First-principles data

CuCl(110), reaction Cu* + Cl* + CF3COOH(g) → Cu(CF3COO)* + HCl(g) at a top Cu atom (originally bonded to 3 Cl), surface unit cell of 1.60 nm² | HSE06-D3(BJ)//r2SCAN+rVV10 (remark: not checked against measurements; the whole slab distorted, so it may not be the real surface) | reaction energy for uptake of the ligand: 1.04 eV
SnF4(001), reaction SnI2* + F* + SiI4(g) → SnI3* + SiFI3(g) at a top Sn atom (originally bonded to 6 F), surface unit cell of 1.65 nm² | r2SCAN+rVV10 (remark: not checked against measurements; a state may be metastable) | reaction energy for uptake of the ligand: -0.41 eV